Within PBEsol, the (110) surface of Fe2CoAl [No. 216] (4.0 Å film) is found to have a D(E) averaged from about 0.2 eV below to about 0.2 eV above E_F of 0.986 states/eV per atom, a DOS spin polarization near E_F of -41.52 % and a maximum site-projected spin moment of 2.401 μB.

The (101) surface of Ag4Cu [No. 129] (11.3 Å film) was studied in r2SCAN+D3(BJ) (remark: doubtful), where its work function Φ equals 4.2 eV.

Within r2SCAN, the point defect Au_{Pt} (next to 5 Pt, 8 Sc and 1 Zn) in Sc5Pt4Zn [No. 123] (1 in 16) is found to have a D(E) averaged from about 0.4 eV below to about 0.4 eV above E_F of 0.577 states/eV per atom.

AgGaTe2 (silver gallium telluride) [No. 14] was studied in HSE12, where its computed band gap E_g equals 1.6 eV. Measurements on AgGaTe2 (chalcopyrite, I-42d) find a band gap of 1.32 eV (300 K).

The point defect As_{S} in CuAu-ordered copper indium sulfide (1 in 16) was studied in LDA (remark: doubtful: it includes the strain energy of another functional's geometry), where its substitutional energy equals 1.6 eV.

IrB (iridium monoboride) [No. 187] was studied in PBEsol, where its V/N equals 11 Å3/atom.

The point defect V_{S}^0 (next to 3 Pt) in IrPt2S6 [No. 12] (27-atom cell, from the pure elements) was studied in HSE06+D3(BJ) (remark: doubtful: it includes the strain energy of another functional's geometry), where its formation energy equals 2.0 eV.

The (11-20) surface of In3Te2 [No. 166] (8.6 Å film) was studied in vdW-DF3-opt1, where its work function Φ equals 4.5 eV.